Computed values

PBE0-D3(BJ) gives the gas-phase reaction In(thd)3 → In(thd)2 + thd (thd: 2,2,6,6-tetramethyl-3,5-heptanedionato) an In-O bond length to the leaving ligand in the reactant of 2.143 angstrom, a summed Wiberg-Mayer bond order to the departing ligand of 0.78, an atoms-in-molecules (AIM) charge on the leaving ligand in the reactant of -0.71 e and an unrelaxed electronic dissociation energy of 462 kJ mol⁻¹.

r2SCAN with half a core hole predicts that an O atom (neighbours Ga at 1.86 Å (which has 4 O), In at 2.20 Å (5 O), In at 2.20 Å (6 O), In at 2.25 Å (5 O)) in a-InGaO (In:Ga = 3:1) (defect-free, quenched sample 4, 1 eV broadening, energy scale calibrated to ZnO's measured peak) (remark: not checked against measurements; a learned potential made the glass) has an O K-edge XAS peak cross-section (1st of 2 peaks) of 1.09 Mb and a X-ray absorption cross-section σ at the 2nd of 2 O K-edge peaks of 1.24 Mb.